First-principles data

DFT-PBE run on BaPtP (P213, no. 198) finished: electronic DOS in a window of about ±0.4 eV centered on the Fermi energy = 0.413 states/eV per atom
WC run on LaVGe3 (P63/mmc), K substituting for La, 1 in 6 finished: electronic DOS in a window of about ±0.4 eV centered on the Fermi energy = 0.454 states/eV per atom
DFT-PBEsol run on Cr2GaC MAX phase (P63/mmc) finished: electronic DOS in a window of about ±0.4 eV centered on the Fermi energy = 0.903 states/eV per atom
DFT-r2SCAN run on Ti2CN (R-3m, no. 166) finished: electronic DOS in a window of about ±0.4 eV centered on the Fermi energy = 0.303 states/eV per atom
r2SCAN+rVV10 run on manganese(II) phosphide (Mn3P2) (C2/m, no. 12), neutral Mn vacancy defect (11-fold site), 30-atom host supercell finished: electronic DOS in a window of about ±0.4 eV centered on the Fermi energy = 0.635 states/eV per atom, spin polarization P close to the Fermi level = -4.53 %, M_tot per cell = 41.73 μB, largest local magnetic moment (spin contribution) = 3.014 μB
DFT-r2SCAN run on Ni7Au (Fm-3m, no. 225), Co on the Au site, 1 out of 4 finished: electronic DOS in a window of about ±0.4 eV centered on the Fermi energy = 1.129 states/eV per atom, largest local magnetic moment (spin contribution) = 2.044 μB
DFT-r2SCAN run on TiWTa2Ge4Si4 (C222, no. 21) finished: electronic DOS in a window of about ±0.4 eV centered on the Fermi energy = 0.327 states/eV per atom, energy of mixing ΔE_mix (reference states: TiTaGe2Si2 and WTaGe2Si2, both in space group F222) = -1.149 meV/atom
DFT (LDA) run on Ca3Ga8 (C2/m, no. 12), Sn on the Ga site (site 2 of 4), 1 out of 24 finished: electronic DOS in a window of about ±0.4 eV centered on the Fermi energy = 0.320 states/eV per atom
DFT-r2SCAN run on NbMoN2 (P-6m2, no. 187), Ti on the Mo site, 1 out of 9 finished: electronic DOS in a window of about ±0.4 eV centered on the Fermi energy = 0.420 states/eV per atom
DFT-PBEsol run on Na2AuSn (F-43m), neutral Au vacancy, 32-atom cell finished: electronic DOS in a window of about ±0.4 eV centered on the Fermi energy = 0.359 states/eV per atom
DFT-PBEsol run on inverse Heusler Mn2RuSi (F-43m, no. 216) (remark: doubtful) finished: electronic DOS in a window of about ±0.4 eV centered on the Fermi energy = 0.481 states/eV per atom, spin polarization P close to the Fermi level = 70.57 %, largest local magnetic moment (spin contribution) = 2.515 μB
LAK run on B2 FeCo (remark: doubtful) finished: electronic DOS in a window of about ±0.4 eV centered on the Fermi energy = 0.303 states/eV per atom, spin polarization P close to the Fermi level = -17.33 %